Simulation summary

We ran PBEsol on the lithium indium oxide (11$\bar{2}$0) surface (R$\bar{3}$m, rhombohedral) (6.4 Å slab) and found that its surface energy is 1.42 J/m².
We ran PBE+D3(BJ) on a sheet of WSSe (R3m) (4 layers) (remark: doubtful) and found that its work function is 5.61 eV.
We ran PBEsol+D3(BJ) on the c-boron phosphide (110) surface (8.0 Å slab) and found that its electron affinity is 5.24 eV.
We ran HSE03 on lithium bismuthide (Immm, orthorhombic) and found that its calculated band gap is 0.69 eV. In experiments on Li3Bi (Fm-3m), the band gap is 0.7 eV (thermal gap).
We ran SevenNet-0+D3(BJ) (machine-learned potential) on a neutral Ga interstitial in InGaSb2 (P3m1) (36-atom cell, from the pure elements) and found that its formation energy is 1.01 eV.
We ran revTPSS on C15 HfZn$_2$ (remark: doubtful) and found that its density of states within about 0.4 eV of the Fermi level is 0.910 states/eV per atom.
We ran MACE-MPA-0 (machine-learned potential) on Sb incorporated on the Ta sublattice (SbTa) in TaMoSe$_4$ (P$\bar{6}$m2, hexagonal) (1 out of 4) (remark: doubtful: it includes the strain energy of another functional's geometry) and found that its substitution energy is 3.52 eV.
When the Al$_2$PSb (11$\bar{2}$0) surface (R3m, rhombohedral) (16.6 Å slab) is calculated with r2SCAN, the electron affinity is 4.20 eV.
We ran rev-vdW-DF2 on the V$_2$NbTa$_2$C$_5$ (010) surface (Immm, orthorhombic) (8.8 Å slab) and found that its calculated band gap is 0.00 eV.
When In$_3$Ga$_2$P$_2$As$_3$ (R3m, rhombohedral) is calculated with PBEsol, the elastic constant C44 is 29.56 GPa, the Poisson's ratio (Hill average) is 0.278, the Vickers hardness (empirical estimate) is 5.078 GPa, the longitudinal speed of sound in a polycrystal is 4.606 km/s, the transverse speed of sound in a polycrystal is 2.556 km/s and the elastic Debye temperature is 290.4 K.
When a neutral C interstitial defect (C$_{i}$) in BaPtSi$_3$ (I4mm, tetragonal) (25-atom host supercell, chemical potentials taken from the elemental phases) is calculated with PET-OMAD-S (machine-learned potential), the formation energy is 1.41 eV.
When a neutral Li interstitial defect (Li$_{i}$) in GeSnO$_4$ (P2$_1$/c, monoclinic) (36-atom host supercell, chemical potentials taken from the elemental phases) is calculated with MACE-MPA-0 (machine-learned potential), the formation energy is -1.56 eV.
We ran RPBE+D3 on antimony triselenide (Pnma, orthorhombic) and found that its hole mass (harmonic mean over directions) is 0.416 m_e.
We ran LDA on LiAg$_2$Cu$_2$Cl$_5$ (Cm, monoclinic) and found that its calculated band gap is 0.80 eV.
When Sr$_2$ZrSnO$_6$ (I4/m, tetragonal) is calculated with r2SCAN, the mean electron effective mass is 0.53 electron masses.
We ran PBE on a sheet of BiInSe3 and found that its ionization potential is 5.78 eV.